r²SCAN predicts that monoclinic BaGaH4I in C2/m has a mean Bader charge (Ba) of 1.53 e, a mean Bader charge (Ga) of 1.16 e, a mean Bader charge (H) of -0.49 e and a mean Bader charge (I) of -0.74 e.
r²SCAN gives trigonal InO6ScTe in P-31c a mean Bader charge (Sc) of 2.12 e, a mean Bader charge (In) of 2.07 e, a mean Bader charge (Te) of 3.44 e and a mean Bader charge (O) of -1.27 e.
r²SCAN gives Zr3CoB7 in Cmcm a mean Bader charge (Zr) of 1.63 e, a mean Bader charge (Co) of 0.22 e and a mean Bader charge (B) of -0.73 e.
r2SCAN+rVV10 gives orthorhombic CdKTe3Y in Cmcm a mean Bader charge (K) of 0.82 e, a mean Bader charge (Y) of 1.88 e, a mean Bader charge (Cd) of 0.45 e and a mean Bader charge (Te) of -1.05 e.
r2SCAN+U predicts that triclinic Ba2HO22P6V3 in P-1 has a mean Bader charge (Ba) of 1.71 e, a mean Bader charge (V) of 2.07 e, a mean Bader charge (H) of 0.66 e, a mean Bader charge (P) of 3.89 e and a mean Bader charge (O) of -1.53 e.
r2SCAN+U+rVV10 predicts that Na3Tl3MnI8 in R-3m has a mean Bader charge (Na) of 0.86 e, a mean Bader charge (Tl) of 0.60 e, a mean Bader charge (Mn) of 1.24 e and a mean Bader charge (I) of -0.70 e.
r²SCAN predicts that orthorhombic AgCrMnS4 in Imma has a mean Bader charge (Ag) of 0.48 e, a mean Bader charge (Mn) of 1.36 e, a mean Bader charge (Cr) of 1.41 e and a mean Bader charge (S) of -0.81 e.
r2SCAN+rVV10 predicts that monoclinic I8K2Pb3 in C2/m has a mean Bader charge (K) of 0.84 e, a mean Bader charge (Pb) of 1.02 e and a mean Bader charge (I) of -0.59 e.
r2SCAN+rVV10 predicts that CsRbCd2Sb2 in P-3m1 has a mean Bader charge (Cs) of 0.72 e, a mean Bader charge (Rb) of 0.75 e, a mean Bader charge (Cd) of 0.17 e and a mean Bader charge (Sb) of -0.90 e.
r²SCAN gives cubic HfMoZn4 in F-43m a mean Bader charge (Hf) of 1.43 e, a mean Bader charge (Mo) of -0.13 e and a mean Bader charge (Zn) of -0.32 e.
r2SCAN+rVV10 gives tetragonal Ag15Nb2S20V3 in P-42m a mean Bader charge (Ag) of 0.42 e, a mean Bader charge (Nb) of 1.80 e, a mean Bader charge (V) of 1.55 e and a mean Bader charge (S) of -0.73 e.
r²SCAN predicts that TiMoS3 in P21/m has a mean Bader charge (Ti) of 1.69 e, a mean Bader charge (Mo) of 1.22 e and a mean Bader charge (S) of -0.97 e.
r²SCAN predicts that monoclinic CsF8H2Ru in C2/m has a mean Bader charge (Cs) of 0.96 e, a mean Bader charge (Ru) of 2.54 e, a mean Bader charge (H) of 0.75 e and a mean Bader charge (F) of -0.63 e.
r²SCAN predicts that Sc4Rh3Al in P4/mmm has a mean Bader charge (Sc) of 1.53 e, a mean Bader charge (Rh) of -1.79 e and a mean Bader charge (Al) of -0.76 e.
r²SCAN gives monoclinic Hf3P8Zr4 in C2/m a mean Bader charge (Hf) of 1.87 e, a mean Bader charge (Zr) of 1.80 e and a mean Bader charge (P) of -1.60 e.
r²SCAN gives cubic MgPdScSn in F-43m a mean Bader charge (Sc) of 1.48 e, a mean Bader charge (Mg) of 1.58 e, a mean Bader charge (Pd) of -1.56 e and a mean Bader charge (Sn) of -1.50 e.
r²SCAN predicts that hexagonal Bi2PdSc6 in P-62m has a mean Bader charge (Sc) of 1.29 e, a mean Bader charge (Pd) of -3.38 e and a mean Bader charge (Bi) of -2.17 e.
r²SCAN gives tetragonal Al2CoLaMg in P4/mmm a mean Bader charge (La) of 1.05 e, a mean Bader charge (Mg) of 1.40 e, a mean Bader charge (Co) of -4.07 e and a mean Bader charge (Al) of 0.81 e.
r²SCAN gives orthorhombic tricalcium orthophosphate in Amm2 a mean Bader charge (Ca) of 1.64 e, a mean Bader charge (P) of 3.86 e and a mean Bader charge (O) of -1.58 e.
r²SCAN gives trigonal K2Li4O6U in P-3m1 a mean Bader charge (K) of 0.83 e, a mean Bader charge (Li) of 0.90 e, a mean Bader charge (U) of 2.84 e and a mean Bader charge (O) of -1.35 e.
r²SCAN gives NbNiPd in Pmmn a mean Bader charge (Nb) of 1.14 e, a mean Bader charge (Ni) of -0.48 e and a mean Bader charge (Pd) of -0.66 e.
r2SCAN+U gives monoclinic calcium chromate(V) in C2 a mean Bader charge (Ca) of 1.64 e, a mean Bader charge (Cr) of 2.09 e and a mean Bader charge (O) of -1.14 e.
r²SCAN gives tetragonal B2IrRhY in I-4m2 a mean Bader charge (Y) of 1.83 e, a mean Bader charge (Rh) of -0.52 e, a mean Bader charge (Ir) of -0.91 e and a mean Bader charge (B) of -0.20 e.
r²SCAN gives tetragonal Ca2MgSi4Zn3 in P-4m2 a mean Bader charge (Ca) of 1.41 e, a mean Bader charge (Mg) of 1.57 e, a mean Bader charge (Zn) of -0.11 e and a mean Bader charge (Si) of -1.02 e.
r²SCAN predicts that tetragonal NNb8 in P42/mnm has a mean Bader charge (Nb) of 0.22 e and a mean Bader charge (N) of -1.78 e.
r2SCAN+rVV10 predicts that Sn4PSe3 in P2/c has a mean Bader charge (Sn) of 0.91 e, a mean Bader charge (P) of -1.01 e and a mean Bader charge (Se) of -0.87 e.
r²SCAN predicts that orthorhombic BMoW2 in Cmcm has a mean Bader charge (W) of 0.32 e, a mean Bader charge (Mo) of 0.48 e and a mean Bader charge (B) of -1.11 e.
r²SCAN gives tetragonal AgIn2Y2 in P4/mbm a mean Bader charge (Y) of 1.53 e, a mean Bader charge (Ag) of -0.88 e and a mean Bader charge (In) of -1.09 e.
r²SCAN gives tetragonal CuPdTa3 in I4mm a mean Bader charge (Ta) of 0.44 e, a mean Bader charge (Pd) of -0.91 e and a mean Bader charge (Cu) of -0.41 e.
r²SCAN gives monoclinic Cu4K2La4S9 in C2/m a mean Bader charge (K) of 0.84 e, a mean Bader charge (La) of 1.87 e, a mean Bader charge (Cu) of 0.44 e and a mean Bader charge (S) of -1.21 e.
r²SCAN predicts that orthorhombic Ag9Ca2Zn3 in C222 has a mean Bader charge (Ca) of 1.42 e, a mean Bader charge (Ag) of -0.38 e and a mean Bader charge (Zn) of 0.19 e.
r²SCAN gives tetragonal Al2AsS4 in P4/nnc a mean Bader charge (Al) of 2.34 e, a mean Bader charge (As) of 0.69 e and a mean Bader charge (S) of -1.34 e.